{"formula": "H-terminated Si0.5Ge0.5(100)-(2×1) (one H per dimer atom)", "case": "Ta atom (bonded to H and 5 Cl) of intact adsorbed TaCl5, surface coverage 0.82 nm⁻²", "xc": "r2SCAN ΔSCF on r2SCAN+rVV10 geometries", "remark": "not checked against measurements; one random arrangement of the alloy; less sure for a transition metal in a compound", "initial-state part of the Ta 4f7/2 shift (relative to Ta bonded to 5 Cl in gaseous TaCl5) [eV]": -0.63}